Computed values

gaseous ZrOCl, name: chlorooxozirconium by ωB97M-V without VV10//ωB97X-D3(BJ) => dipole moment μ 5.29 D
gaseous Ga(NMe2)2(OH) by PBE0-D3(BJ) => μ 1.76 D, HOMO energy level -5.92 eV, theoretical E_LUMO − E_HOMO 5.45 eV, zero point energy 465.8 kJ mol⁻¹, standard-state entropy at 298 K 462 J/(mol K), calculated harmonic wavenumber of the strongest IR absorption band 2972 cm⁻¹
gaseous Sc(hfac)3, from the crystal with space group P-3, 6 formula units per primitive cell, hypothetical packing copied from the Mo analogue by rev-vdW-DF2 => μ 0.02 D, average Sc-O bond distance 2.101 angstrom
gaseous Co(CO)(NO)(PH3), name: carbonyl(nitrosyl)(phosphine)cobalt by ωB97M-V without VV10//ωB97X-D3(BJ) (remark: spin-contaminated) => dipole moment μ 4.55 D
gaseous GeH3SiH3 by ωB97X-D3(BJ) => μ 0.12 D
gaseous SnMe3(OH) by PBE0-D3(BJ) => μ 2.14 D, HOMO energy level -7.49 eV, theoretical E_LUMO − E_HOMO 6.99 eV, zero point energy 316.7 kJ mol⁻¹, standard-state entropy at 298 K 418 J/(mol K), calculated harmonic wavenumber of the strongest IR absorption band 782 cm⁻¹
isolated neutral I–Tl atom pair, lowest electronic state found, positive if the Tl end is positive by scalar-relativistic r²SCAN => dipole moment at a separation of 1.5 Å -2.19 D, dipole moment at a separation of 1.6 Å -2.04 D, dipole moment at a separation of 1.8 Å -1.58 D, dipole moment at a separation of 2 Å -0.81 D, dipole moment at a separation of 2.2 Å 0.25 D, dipole moment at a separation of 2.4 Å 1.49 D
gaseous CuHCl, name: chlorohydridocopper by ωB97M-V without VV10//ωB97X-D3(BJ) => dipole moment μ 2.75 D
gaseous BCl2(Me-amd), Me-amd: N,N'-dimethylacetamidinato by PBE0-D3(BJ) => μ 6.47 D, HOMO energy level -6.86 eV, theoretical E_LUMO − E_HOMO 6.29 eV, zero point energy 365.5 kJ mol⁻¹, standard-state entropy at 298 K 446 J/(mol K), calculated harmonic wavenumber of the strongest IR absorption band 1627 cm⁻¹
gaseous Ni(MeCp)2, name: bis(methylcyclopentadienyl)nickel by ωB97M-V without VV10//ωB97X-D3(BJ) => dipole moment μ 0.44 D
gaseous PH(NMe2), name: (dimethylamido)hydridophosphorus by ωB97M-V without VV10//ωB97X-D3(BJ) => dipole moment μ 2.24 D
isolated neutral Ru–Ba atom pair, lowest electronic state found, positive if the Ba end is positive by scalar-relativistic r²SCAN => dipole moment at a separation of 0.8 Å 3.88 D, dipole moment at a separation of 0.9 Å -2.43 D, dipole moment at a separation of 1 Å 1.80 D, dipole moment at a separation of 1.1 Å 0.82 D, dipole moment at a separation of 1.2 Å 0.08 D, dipole moment at a separation of 1.3 Å -0.01 D
gaseous SI2, name: sulfur diiodide by ωB97M-V without VV10//ωB97X-D3(BJ) => dipole moment μ 0.44 D
gaseous SiH2(OMe)2, name: dimethoxysilane by ωB97M-V without VV10//ωB97X-D3(BJ) => dipole moment μ 1.11 D
gaseous InMe2(NHiPr) by PBE0-D3(BJ) => μ 0.60 D, HOMO energy level -6.03 eV, theoretical E_LUMO − E_HOMO 5.49 eV, zero point energy 473.7 kJ mol⁻¹, standard-state entropy at 298 K 462 J/(mol K), calculated harmonic wavenumber of the strongest IR absorption band 1197 cm⁻¹
gaseous Al(CH3O)I2 by PBE0-D3(BJ) => molecular dipole moment 1.27 D, HOMO energy level -7.78 eV, theoretical frontier orbital energy gap 6.34 eV, zero-point vibration energy 116.3 kJ mol⁻¹, Sm° (T = 298 K) 399 J/(mol K)